At the ωB97X-D3(BJ) level, gaseous WOBr⁺ (triplet, cation of: bromooxotungsten) shows a zero-point energy E_ZP of 0.103 eV. According to ωB97X-D3(BJ), gaseous ZnCl2(OH2)⁺ (doublet, cation of: aquadichlorozinc) has a zero-point energy E_ZP of 0.731 eV, a harmonic wavenumber of the lowest-frequency vibration of 62 cm⁻¹ and an ω_max (harmonic) of 3852 cm⁻¹. According to ωB97X-D3(BJ), gaseous CHF3 (name: trifluoromethane) has a zero-point energy E_ZP of 0.692 eV, a harmonic wavenumber of the lowest-frequency vibration of 506 cm⁻¹ and an ω_max (harmonic) of 3150 cm⁻¹. At the ωB97X-D3(BJ) level, gaseous 1-C6H12 (name: 1-hexene) shows a zero-point energy E_ZP of 4.539 eV. According to ωB97X-D3(BJ), gaseous Zr(OtBu)4⁺ (doublet, cation of: tetrakis(tert-butoxo)zirconium) has a zero-point energy E_ZP of 13.715 eV. At the ωB97X-D3(BJ) level, gaseous NiCp2⁺ (doublet, cation of: bis(cyclopentadienyl)nickel) (remark: a structure keeps a stray imaginary mode) shows a zero-point energy E_ZP of 4.608 eV. At the ωB97X-D3(BJ) level, gaseous SnCl2(thf)⁺ (doublet, cation of: dichloro(tetrahydrofuran)tin) shows a zero-point energy E_ZP of 3.325 eV. According to ωB97X-D3(BJ), gaseous NHBr⁺ (triplet, cation of: bromohydridonitrogen) (remark: a ground state's spin is unsure) has a zero-point energy E_ZP of 0.316 eV. According to ωB97X-D3(BJ), gaseous CF3SH⁻ (doublet, in loosely held pieces, anion of: trifluoromethanethiol) has a zero-point energy E_ZP of 0.579 eV, a harmonic wavenumber of the lowest-frequency vibration of 22 cm⁻¹ and an ω_max (harmonic) of 3142 cm⁻¹. At the ωB97X-D3(BJ) level, gaseous ZnHI⁺ (doublet, cation of: hydridoiodozinc) shows a zero-point energy E_ZP of 0.179 eV. According to ωB97X-D3(BJ), gaseous Ru(PF3)4⁺ (doublet, cation of: tetrakis(trifluorophosphine)ruthenium) has a zero-point energy E_ZP of 1.225 eV. At the ωB97X-D3(BJ) level, gaseous Co(CO)(NO)(OH2)⁻ (doublet, in loosely held pieces, anion of: aqua(carbonyl)(nitrosyl)cobalt) shows a zero-point energy E_ZP of 1.035 eV, a harmonic wavenumber of the lowest-frequency vibration of 29 cm⁻¹ and an ω_max (harmonic) of 3852 cm⁻¹. According to ωB97X-D3(BJ), gaseous MoCl3(PMe3)2⁻ (triplet, anion of: trichlorobis(trimethylphosphine)molybdenum) has a zero-point energy E_ZP of 6.381 eV. At the ωB97X-D3(BJ) level, gaseous SiF2(NH2)2⁺ (doublet, cation of: diaminodifluorosilane) shows a zero-point energy E_ZP of 1.600 eV. At the ωB97X-D3(BJ) level, gaseous ZrEtCl⁺ (doublet, cation of: chloro(ethyl)zirconium) shows a zero-point energy E_ZP of 1.745 eV. According to ωB97X-D3(BJ), gaseous AsCl (name: arsenic monochloride) has a zero-point energy E_ZP of 0.028 eV and an ω_e of 444 cm⁻¹. At the ωB97X-D3(BJ) level, gaseous InF3(SMe2)⁺ (doublet, in loosely held pieces, cation of: (dimethyl sulfide)trifluoroindium) shows a zero-point energy E_ZP of 2.229 eV. At the ωB97X-D3(BJ) level, gaseous IrBr(CO)⁻ (doublet, anion of: bromo(carbonyl)iridium) shows a zero-point energy E_ZP of 0.249 eV, a harmonic wavenumber of the lowest-frequency vibration of 68 cm⁻¹ and an ω_max (harmonic) of 1996 cm⁻¹. At the ωB97X-D3(BJ) level, gaseous GeCl2(PH3)⁺ (doublet, cation of: dichloro(phosphine)germanium) shows a zero-point energy E_ZP of 0.834 eV, a harmonic wavenumber of the lowest-frequency vibration of 81 cm⁻¹ and an ω_max (harmonic) of 2570 cm⁻¹. At the ωB97X-D3(BJ) level, gaseous Ta(NtBu)Br (name: bromo(tert-butylimido)tantalum) (remark: a ground state's spin is unsure) shows a zero-point energy E_ZP of 3.478 eV. According to ωB97X-D3(BJ), gaseous SiEt(NMe2)⁺ (doublet, cation of: (dimethylamido)(ethyl)silicon) has a zero-point energy E_ZP of 4.080 eV. At the ωB97X-D3(BJ) level, gaseous RhF4⁻ (triplet, anion of: rhodium tetrafluoride) shows a zero-point energy E_ZP of 0.203 eV, a harmonic wavenumber of the lowest-frequency vibration of 126 cm⁻¹ and an ω_max (harmonic) of 609 cm⁻¹. According to ωB97X-D3(BJ), gaseous AlH2(SMe) (name: dihydrido(methanethiolato)aluminium) has a zero-point energy E_ZP of 1.448 eV, a harmonic wavenumber of the lowest-frequency vibration of 82 cm⁻¹ and an ω_max (harmonic) of 3174 cm⁻¹. According to ωB97X-D3(BJ), gaseous GeMeBr3 (name: tribromo(methyl)germane) has a zero-point energy E_ZP of 1.096 eV, a harmonic wavenumber of the lowest-frequency vibration of 89 cm⁻¹ and an ω_max (harmonic) of 3186 cm⁻¹. According to ωB97X-D3(BJ), gaseous HfClBr3⁺ (doublet, cation of: tribromochlorohafnium) has a zero-point energy E_ZP of 0.098 eV, a harmonic wavenumber of the lowest-frequency vibration of 43 cm⁻¹ and an ω_max (harmonic) of 442 cm⁻¹. At the ωB97X-D3(BJ) level, gaseous Si(NMe2)2⁺ (doublet, cation of: bis(dimethylamido)silicon) shows a zero-point energy E_ZP of 4.564 eV. According to ωB97X-D3(BJ), gaseous Al(iBu)Cl2 (name: dichloro(isobutyl)aluminium) has a zero-point energy E_ZP of 3.416 eV. According to ωB97X-D3(BJ), gaseous MoBr4⁻ (quartet, anion of: molybdenum tetrabromide) has a zero-point energy E_ZP of 0.081 eV, a harmonic wavenumber of the lowest-frequency vibration of 21 cm⁻¹ and an ω_max (harmonic) of 300 cm⁻¹. At the ωB97X-D3(BJ) level, gaseous SeHPh (name: hydrido(phenyl)selenium) shows a zero-point energy E_ZP of 2.701 eV. At the ωB97X-D3(BJ) level, gaseous HfCl2(NH2)2⁺ (doublet, cation of: diamidodichlorohafnium) shows a zero-point energy E_ZP of 1.414 eV. According to ωB97X-D3(BJ), gaseous ZnCl(hfac)⁺ (doublet, cation of: chloro(hexafluoroacetylacetonato)zinc) has a zero-point energy E_ZP of 1.837 eV. At the ωB97X-D3(BJ) level, gaseous Rh(allyl)(CO)2 (name: (allyl)dicarbonylrhodium) shows a zero-point energy E_ZP of 2.392 eV.